Simulation summary

tetragonal Al4NPAs2 (space group I-4, no. 82) by r2SCAN => heat of formation -0.76 eV atom⁻¹
trigonal Al2GaN2As (space group P3m1, no. 156) by MS-B86bl => heat of formation -0.54 eV atom⁻¹
tetragonal Pb2MgCrO6 (space group I4/m, no. 87) by LDA (remark: doubtful: it includes the strain energy of another functional's geometry) => heat of formation -2.01 eV atom⁻¹
tetragonal Li2HgPbO4 (space group I-42m, no. 121) by r2SCAN (remark: doubtful: it relaxed to a cell whose proportions differ from the given one's by over 8%) => heat of formation -1.26 eV atom⁻¹
LaSi3Ge2 (space group Imm2) by PET-OMAD-S (machine-learned potential) => heat of formation -0.27 eV atom⁻¹
tetragonal Pd8Ga (space group I4/mmm, no. 139) by r2SCAN => heat of formation -0.24 eV atom⁻¹
tetragonal HfRu2P2 (space group I4/mmm, no. 139) by TM => heat of formation -0.85 eV atom⁻¹
tetragonal HfTaNbRu3 (space group P4mm, no. 99) by MACE-MPA-0 (machine-learned potential) => heat of formation -0.43 eV atom⁻¹
Mg2Pb4TeSSe4 (space group C2/m) by r2SCAN+rVV10 => heat of formation -0.85 eV atom⁻¹
rhombohedral CdTl4P4S (space group R3m, no. 160) by PET-OMAD-S (machine-learned potential) => heat of formation 0.06 eV atom⁻¹
Ru2PtGa4 (space group I4/mmm) by r2SCAN => heat of formation -0.41 eV atom⁻¹
tetragonal FrCdICl2 (space group P4/mmm, no. 123) by HSE06 => heat of formation -1.41 eV atom⁻¹
trigonal Pt3Au2Cu (space group P-3m1, no. 164) by MACE-MPA-0 (machine-learned potential) => heat of formation -0.03 eV atom⁻¹
InZn (space group Fd-3m) by TPSS => heat of formation 0.18 eV atom⁻¹
orthorhombic Sr2CuGa3 (space group Pmm2, no. 25) by HSE06 (remark: doubtful: it includes the strain energy of another functional's geometry) => heat of formation -0.38 eV atom⁻¹
Mg7ZnSi4 (space group P-43m) by PBEsol => heat of formation -0.11 eV atom⁻¹
hexagonal VTaCB (space group P-6m2, no. 187) by MACE-MPA-0 (machine-learned potential) => heat of formation -0.15 eV atom⁻¹
orthorhombic NbZrTa2N4 (space group Pmm2, no. 25) by r2SCAN+rVV10 => heat of formation -1.49 eV atom⁻¹
trigonal YZr3Al8 (space group P3m1, no. 156) by PBEsol => heat of formation -0.53 eV atom⁻¹
Ti2Nb2Ru (space group I4/mmm) by r2SCAN => heat of formation -0.30 eV atom⁻¹
rhombohedral TlNbO3 (thallium niobate) (space group R3m, no. 160) by HSE06 => heat of formation -2.08 eV atom⁻¹
hexagonal LiSr2AgAs2 (space group P-6m2, no. 187) by AM05 => heat of formation -0.88 eV atom⁻¹
triclinic LiO8 (space group P-1, no. 2) by BEEF-vdW => heat of formation -0.30 eV atom⁻¹
hexagonal Ba2CuAu (space group P63/mmc, no. 194) by PBEsol => heat of formation -0.35 eV atom⁻¹